Formula & Case & Method & Remark & Result \\
\hline
exchange reaction MoCl$_{5}$(g) + SiH$_{2}$Cl$_{2}$(g) → MoHCl$_{4}$(g) + SiHCl$_{3}$(g) & - & r2SCAN-D4//ωB97X-D3(BJ) (ωB97X-V for some structures) & not checked against measurements & ΔH‡(298 K) relative to separated reactants on the doublet surface 41.6 kJ/mol \\
gas-phase reaction MoHCl3(NCMe)2 → MoCl2(NCMe)2 + HCl & NCMe: acetonitrile & CCSD(T)//PBE0-D3(BJ) & not checked against measurements; the products need a change of spin & H$_{TS}$ − H$_{reactants}$ at 298 K, single step 149.4 kJ/mol \\
gas-phase reaction Al(CH3)ClI → AlI + CH3Cl & - & CCSD(T)//PBE0-D3(BJ) & the same calculation in ωB97M-V missed its lab check on main-group barriers & transition-state enthalpy relative to reactants at 298 K, one step 427.0 kJ/mol \\
gas-phase reaction CoCp(CO) + Si(OH)(OSiH3)3 → CoH(OSi(OSiH3)3)Cp(CO) & second reactant: a molecular model of a lone silanol; surface modeled: silica & PW6B95-D3(BJ)//ωB97X-D3(BJ) & not checked against measurements & ΔH‡ (298 K, singlet path, vs. separated reactants) 84.0 kJ/mol \\
gas-phase reaction Se(OEt)2 + NH3 → Se(NH2)(OEt) + EtOH & - & ωB97M(2)//PBE0-D3(BJ) & not checked against measurements; the barrier from the reactants' complex may be much higher & enthalpy of activation, ΔH‡, at T = 298 K for a single step, with separated reactants as the zero of enthalpy 141.0 kJ/mol \\
gas-phase reaction SiCl3(NHMe) → SiHCl3 + HN=CH2 & - & PBE0-D3(BJ) & not checked against measurements & H$_{TS}$ − H$_{reactants}$ at 298 K, single step 325.6 kJ/mol; single-step entropy of activation, ΔS‡, at 298 K and 1 bar -16 J/(mol K) \\
gas-phase silylation Mo(CH2CHCH2)Cp(CO)2 + Si2H6 → Mo(SiH3)Cp(CO)2 + SiH3CH2CHCH2 & - & ωB97M-V//ωB97X-D3(BJ) & not checked against measurements & ΔH‡ (298 K, singlet path, vs. separated reactants) 184.7 kJ/mol \\
exchange reaction GeH$_{4}$(g) + SiH$_{3}$N(CH$_{3}$)$_{2}$(g) → GeH$_{3}$N(CH$_{3}$)$_{2}$(g) + SiH$_{4}$(g) & - & PBE0-D3(BJ)//ωB97X-D3(BJ) & not checked against measurements & ΔH‡ (298 K, singlet path, vs. separated reactants) 127.1 kJ/mol \\
gas-phase reaction As(NEt2)3 + NH3 → As(NH2)(NEt2)2 + HNEt2 & - & ωB97M(2)//PBE0-D3(BJ) & not checked against measurements; the barrier from the reactants' complex may be much higher & enthalpy of activation, ΔH‡, at T = 298 K for a single step, with separated reactants as the zero of enthalpy 135.1 kJ/mol \\
gas-phase reaction Al(MeCp)(CH3)2 → AlH(CH3)2 + cyclo[C(CH2)CHCHCHCH] & - & r2SCAN-D4//PBE0-D3(BJ) & the same calculation in ωB97M-V missed its lab check on main-group barriers; the saddle lies below the separated products; a bond opens before this saddle, over an unknown barrier & transition-state enthalpy relative to reactants at 298 K, one step 167.1 kJ/mol \\
the gas-phase reaction Zr(N(CH3)2)3Cp → Zr(CH3NCH2)(N(CH3)2)Cp + HN(CH3)2 & - & ωB97M(2)//PBE0-D3(BJ) & the same calculation in ωB97M-V missed its lab check on main-group barriers; the saddle lies below the separated products & transition-state enthalpy relative to reactants at 298 K, one step 128.0 kJ/mol \\
the gas-phase reaction HCl + Si(OSiH3)3 → H + SiCl(OSiH3)3 & second reactant: a molecular model of an E′ centre, which is a threefold Si with an unpaired electron; surface modeled: silica & PW6B95-D3(BJ)//ωB97X-D3(BJ) & not checked against measurements & ΔH‡(298 K) relative to separated reactants on the doublet surface 28.2 kJ/mol \\